Simulation summary

SrReO4Cl (Pmn21) by DFT (r2SCAN) → formation energy from the elements -2.3 eV atom⁻¹
caesium hexafluorozirconate (Fm-3m) by DFT-PBE → formation energy from the elements -3.4 eV atom⁻¹
YAuO2(SeO4) (P-1) by r2SCAN+rVV10 → formation energy from the elements -1.5 eV atom⁻¹
CsAu2Bi (I4_1/amd) by r2SCAN+rVV10 → formation energy from the elements -0.1 eV atom⁻¹